CH3OH on Rh(111) by rev-vdW-DF2 → shortest O-Rh distance (adsorbate O, surface Rh) 2.24 Å, intra-adsorbate C–H bond length 1.10 Å, intra-adsorbate C–O bond length 1.45 Å, intra-adsorbate O–H bond length 0.98 Å